Simulation summary

Calculations on SnSi$_3$O$_8$ (Pmm2, #25) (+1% strain applied along the [001] axis) with rigid-ion Morse (force field) yield an energy relative to the unstrained cell of 1.119 meV/atom and a uniaxial stress, positive in tension of 3.793 GPa.
With PBEsol+D3(BJ), we obtain for Zn$_2$CaP$_2$ (P-3m1, #164) (-3% strain applied along the [0001] axis) an energy relative to the unstrained cell of 6.715 meV/atom and a uniaxial stress, positive in tension of -3.836 GPa.
With PBEsol, we obtain for cesium hexaiodostannate(IV) (Fm-3m, #225) (+1.5% biaxial strain parallel to (001), zero out-of-plane strain) an energy relative to the unstrained cell of 1.344 meV/atom and a mean in-plane stress, positive in tension of 0.319 GPa.
Calculations on ZnMgO$_2$ (P-4m2, #115) ((110) biaxial strain, ε = -1.6%) with rigid-ion Morse (force field) yield an energy relative to the unstrained cell of 1.459 meV/atom and a mean in-plane stress, positive in tension of -1.282 GPa.
Calculations on YZnGaO4 (R3m) (+1.6% biaxial strain in the (10-10) plane, other dimensions held) with SevenNet-0 (machine-learned potential) yield an energy relative to the unstrained cell of 6.511 meV/atom and a mean in-plane stress, positive in tension of 4.907 GPa.
With PET-OMat-S (machine-learned potential), we obtain for Al$_8$P$_3$As$_5$ (Pm, #6) (-3.6% strain applied along the [001] axis) an energy relative to the unstrained cell of 11.76 meV/atom and a uniaxial stress, positive in tension of -4.629 GPa.
Calculations on SnGe2Si3N8 (Pm) (-1% uniaxial strain along [100]) with SevenNet-0 (machine-learned potential) yield an energy relative to the unstrained cell of 0.617 meV/atom and a uniaxial stress, positive in tension of -1.578 GPa.
Calculations on Al$_3$CuPt (P3m1, #156) ((0001) biaxial strain, ε = +2%) with r2SCAN (remark: doubtful) yield an energy relative to the unstrained cell of 10.87 meV/atom.
Calculations on Mo12Pt2AgAl (P2/m) (-3% biaxial strain in the (010) plane, other dimensions held) with MACE-MPA-0 (machine-learned potential) yield an energy relative to the unstrained cell of 65.93 meV/atom and a mean in-plane stress, positive in tension of -25.13 GPa.
With PET-OMat-S (machine-learned potential), we obtain for RuPt$_5$Ge$_2$Si (Pm, #6) ((100) biaxial strain, ε = +1%) an energy relative to the unstrained cell of 1.523 meV/atom and a mean in-plane stress, positive in tension of 1.527 GPa.
With SevenNet-l3i5 (machine-learned potential), we obtain for SnTiSr$_2$O$_6$ (I4/m, #87) (+2% strain applied along the [001] axis) an energy relative to the unstrained cell of 3.190 meV/atom and a uniaxial stress, positive in tension of 3.850 GPa.
With MACE-MPA-0 (machine-learned potential), we obtain for NbTaCN (P-6, #174) ((11-20) biaxial strain, ε = -0.75%) an energy relative to the unstrained cell of 1.553 meV/atom and a mean in-plane stress, positive in tension of -2.837 GPa.
Calculations on TiO2-II (Pbcn) (+1.6% uniaxial strain along [001]) with Buckingham (force field) yield an energy relative to the unstrained cell of 2.155 meV/atom and a uniaxial stress, positive in tension of 4.341 GPa.
Calculations on SnTi$_2$Ba$_3$O$_9$ (Pmm2, #25) (+3% strain applied along the [010] axis) with MACE-MPA-0 (machine-learned potential) yield an energy relative to the unstrained cell of 7.011 meV/atom and a uniaxial stress, positive in tension of 5.266 GPa.
Calculations on Ga$_3$Nd (Pm-3m, #221) ((001) biaxial strain, ε = -1.6%) with PET-OMat-S (machine-learned potential) yield an energy relative to the unstrained cell of 2.013 meV/atom and a mean in-plane stress, positive in tension of -0.946 GPa.
With PET-OMat-S (machine-learned potential), we obtain for SnGe (I2$_1$2$_1$2$_1$, #24) ((001) biaxial strain, ε = -1.6%) an energy relative to the unstrained cell of 3.637 meV/atom and a mean in-plane stress, positive in tension of -1.237 GPa.
With PBE, we obtain for lead zirconium oxide (Amm2, #38) ((001) biaxial strain, ε = -2.4%) an energy relative to the unstrained cell of 14.09 meV/atom and a mean in-plane stress, positive in tension of -6.324 GPa.
With PET-MAD-S 1.6+D3(BJ) (machine-learned potential), we obtain for Ga$_4$Tl$_4$S$_3$Se$_5$ (P3m1, #156) ((0001) biaxial strain, ε = -2%) an energy relative to the unstrained cell of 6.201 meV/atom and a mean in-plane stress, positive in tension of -1.940 GPa.
Calculations on CaMgNH (I41md) (-1.5% biaxial strain in the (100) plane) with PBE+D3(BJ) yield an energy relative to the unstrained cell of 3.251 meV/atom and a mean in-plane stress, positive in tension of -2.627 GPa.
With MACE-MPA-0+D3(BJ) (machine-learned potential), we obtain for silicon dioxide (C2/c, #15) (-1.5% strain applied along the [010] axis) an energy relative to the unstrained cell of 0.520 meV/atom and a uniaxial stress, positive in tension of -0.815 GPa.
Calculations on GaAlSbBi (P3m1, #156) ((0001) biaxial strain, ε = -0.75%) with PBE yield an energy relative to the unstrained cell of 1.151 meV/atom and a mean in-plane stress, positive in tension of -0.753 GPa.
With r2SCAN, we obtain for a sheet of SnSe (+4.8% biaxial strain in its plane) an energy relative to the unstrained cell of 25.30 meV/atom and a mean in-plane stress, positive in tension of 1.560 N/m.
With PBE, we obtain for SnZr$_2$HfS$_8$ (C2/m, #12) ((001) biaxial strain, ε = +3%) an energy relative to the unstrained cell of 10.90 meV/atom and a mean in-plane stress, positive in tension of 2.528 GPa.
Calculations on cadmium(II) chloride (R-3m, #166) ((0001) biaxial strain, ε = +1.5%) with PBE+D4 yield an energy relative to the unstrained cell of 2.239 meV/atom and a mean in-plane stress, positive in tension of 0.937 GPa.